Calculated properties

compound	symmetry	system	theory	energy relative to the P3m1 order with 40% unlike pairs [meV/atom]
In2GaAlN4	P3m1	P3m1 order with 30% unlike pairs	GGA-PBEsol	-0.302